First-principles data

tetragonal Hf$_{5}$Mn$_{4}$Ag [P4/mmm]
functional: r2SCAN
total magnetic moment per atom: 0.50 μ_B/atom

orthorhombic Sr$_{2}$MoO$_{4}$ [Pbca]
functional: r²SCAN+U
total magnetic moment per atom: 0.00 μ_B/atom